DFT results

gray selenium (Se) ([11-20] axis strained uniaxially by -0.8%) was studied in PBE+D3(BJ), where its mean transverse strain equals 0.222 %.